At the ωB97M-V//ωB97X-D3(BJ) level, gaseous ZrCl (name: zirconium monochloride) shows a Zr 5s share of the extra electron's orbital in the relaxed anion of 82 %, a share of the extra electron's orbital in the relaxed anion that lies outside the free atoms' occupied shells of 13 % and a root-mean-square radius of the extra electron's orbital in the relaxed anion of 2.7 Å.
According to ωB97M-V//ωB97X-D3(BJ), gaseous Zr(NEt2)2 (name: bis(diethylamido)zirconium) has a Zr 5s share of the extra electron's orbital in the relaxed anion of 56 %, a Zr 4d share of the extra electron's orbital in the relaxed anion of 28 %, a share of the extra electron's orbital in the relaxed anion that lies outside the free atoms' occupied shells of 12 % and a root-mean-square radius of the extra electron's orbital in the relaxed anion of 2.7 Å.
At the ωB97M-V//ωB97X-D3(BJ) level, gaseous ZrEtCl (name: chloro(ethyl)zirconium) shows a Zr 5s share of the extra electron's orbital in the relaxed anion of 59 %, a Zr 4d share of the extra electron's orbital in the relaxed anion of 32 %, a share of the extra electron's orbital in the relaxed anion that lies outside the free atoms' occupied shells of 7 % and a root-mean-square radius of the extra electron's orbital in the relaxed anion of 2.4 Å.
According to ωB97M-V//ωB97X-D3(BJ), gaseous ZrCl(NH2) (name: amidochlorozirconium) has a Zr 5s share of the extra electron's orbital in the relaxed anion of 65 %, a Zr 4d share of the extra electron's orbital in the relaxed anion of 26 %, a share of the extra electron's orbital in the relaxed anion that lies outside the free atoms' occupied shells of 8 % and a root-mean-square radius of the extra electron's orbital in the relaxed anion of 2.5 Å.
According to ωB97M-V//ωB97X-D3(BJ), gaseous ZrS2 (name: zirconium disulfide) has a Zr 5s share of the extra electron's orbital in the relaxed anion of 56 %, a Zr 4d share of the extra electron's orbital in the relaxed anion of 29 %, a share of the extra electron's orbital in the relaxed anion that lies outside the free atoms' occupied shells of 10 % and a root-mean-square radius of the extra electron's orbital in the relaxed anion of 2.0 Å.
According to ωB97M-V//ωB97X-D3(BJ), gaseous ZrOF2 (name: difluorooxozirconium) has a Zr 5s share of the extra electron's orbital in the relaxed anion of 45 %, a Zr 4d share of the extra electron's orbital in the relaxed anion of 35 %, a share of the extra electron's orbital in the relaxed anion that lies outside the free atoms' occupied shells of 18 % and a root-mean-square radius of the extra electron's orbital in the relaxed anion of 2.0 Å.
At the ωB97M-V//ωB97X-D3(BJ) level, gaseous Zr(OEt)2 (name: diethoxozirconium) shows a Zr 5s share of the extra electron's orbital in the relaxed anion of 68 %, a Zr 4d share of the extra electron's orbital in the relaxed anion of 24 %, a share of the extra electron's orbital in the relaxed anion that lies outside the free atoms' occupied shells of 6 % and a root-mean-square radius of the extra electron's orbital in the relaxed anion of 2.6 Å.